Simulation summary

Calculations on Hacac adsorbed on Al/Ir-terminated IrAl(110) (Hacac: acetylacetone (enol)) with r2SCAN+rVV10//rev-vdW-DF2 (remark: the same calculation in rev-vdW-DF2 missed its lab check on binding energies) yield a G_ads (harmonic), 10 Pa, 200 °C of -0.22 eV, a G_ads (harmonic), 10 Pa, 300 °C of 0.10 eV and a G_ads (harmonic), 10 Pa, 400 °C of 0.41 eV.

Calculations on CH₃F_ads on copper (111) with rev-vdW-DF2 (remark: this method missed its lab check on binding energies) yield a G_ads (harmonic), 10 Pa, 200 °C of 0.79 eV, a G_ads (harmonic), 10 Pa, 300 °C of 0.98 eV and a G_ads (harmonic), 10 Pa, 400 °C of 1.17 eV.

With rev-vdW-DF2, we obtain for Hacac adsorbed on Al-terminated RuAl(100) (Hacac: acetylacetone (enol)) (remark: this method missed its lab check on binding energies; some starts fell apart, so it may be short-lived) a G_ads (harmonic), 10 Pa, 200 °C of -1.09 eV, a G_ads (harmonic), 10 Pa, 300 °C of -0.78 eV and a G_ads (harmonic), 10 Pa, 400 °C of -0.47 eV.

Calculations on SiH₃Br* on Si-terminated NbSi₂(101̄2) with r2SCAN+rVV10//rev-vdW-DF2 (remark: the same calculation in rev-vdW-DF2 missed its lab check on binding energies) yield a G_ads (harmonic), 10 Pa, 200 °C of 0.20 eV, a G_ads (harmonic), 10 Pa, 300 °C of 0.46 eV and a G_ads (harmonic), 10 Pa, 400 °C of 0.71 eV.

With RPBE//rev-vdW-DF2, we obtain for CH₃NH₂* on Si-terminated CoSi₂(111) (remark: the same calculation in rev-vdW-DF2 missed its lab check on binding energies) a G_ads (harmonic), 10 Pa, 200 °C of 0.68 eV, a G_ads (harmonic), 10 Pa, 300 °C of 0.92 eV and a G_ads (harmonic), 10 Pa, 400 °C of 1.16 eV.

Calculations on cyclo[CH₂CH₂CH₂CH₂CHCH]/TiSi(210) (Si termination, b < c < a) with r2SCAN+rVV10//rev-vdW-DF2 (remark: the same calculation in rev-vdW-DF2 missed its lab check on binding energies) yield a G_ads (harmonic), 10 Pa, 200 °C of 0.35 eV, a G_ads (harmonic), 10 Pa, 300 °C of 0.59 eV and a G_ads (harmonic), 10 Pa, 400 °C of 0.83 eV.

Calculations on CH₃CH₂CH₂CH₃* on Al-terminated Al₃Ti(110) with optB88-vdW//rev-vdW-DF2 (remark: the same calculation in rev-vdW-DF2 missed its lab check on binding energies) yield a G_ads (harmonic), 10 Pa, 200 °C of 0.68 eV, a G_ads (harmonic), 10 Pa, 300 °C of 0.91 eV and a G_ads (harmonic), 10 Pa, 400 °C of 1.12 eV.

Calculations on CH₂NH_ads on rhodium (111) with optB88-vdW//rev-vdW-DF2 (remark: the same calculation in rev-vdW-DF2 missed its lab check on binding energies) yield a G_ads (harmonic), 10 Pa, 200 °C of -0.31 eV, a G_ads (harmonic), 10 Pa, 300 °C of -0.04 eV and a G_ads (harmonic), 10 Pa, 400 °C of 0.23 eV.

With optB88-vdW//rev-vdW-DF2, we obtain for Al(N(CH3)2)2I adsorbed on Al/Sc-terminated Al3Sc(111) (remark: the same calculation in rev-vdW-DF2 missed its lab check on binding energies; some starts fell apart, so it may be short-lived) a G_ads (harmonic), 10 Pa, 200 °C of -0.71 eV, a G_ads (harmonic), 10 Pa, 300 °C of -0.39 eV and a G_ads (harmonic), 10 Pa, 400 °C of -0.07 eV.

Calculations on adsorbed MoO₂ on Si-terminated tetragonal MoSi₂(112) with rev-vdW-DF2 (remark: this method missed its lab check on binding energies) yield a G_ads (harmonic), 10 Pa, 200 °C of -4.61 eV, a G_ads (harmonic), 10 Pa, 300 °C of -4.32 eV and a G_ads (harmonic), 10 Pa, 400 °C of -4.03 eV.

Calculations on the chd ligand (1,3-cyclohexadiene) bound to the Ru(101̄5) surface (chd: 1,3-cyclohexadiene) with rev-vdW-DF2 (remark: this method missed its lab check on binding energies) yield a G_ads (harmonic), 10 Pa, 200 °C of -1.73 eV, a G_ads (harmonic), 10 Pa, 300 °C of -1.45 eV and a G_ads (harmonic), 10 Pa, 400 °C of -1.18 eV.

Calculations on Ru(acac)2(CO)2 adsorbed on Ru/Si-terminated CsCl-type RuSi(110) (acac: acetylacetonate) with rev-vdW-DF2 (remark: this method missed its lab check on binding energies) yield a G_ads (harmonic), 10 Pa, 200 °C of 0.66 eV, a G_ads (harmonic), 10 Pa, 300 °C of 1.00 eV and a G_ads (harmonic), 10 Pa, 400 °C of 1.34 eV.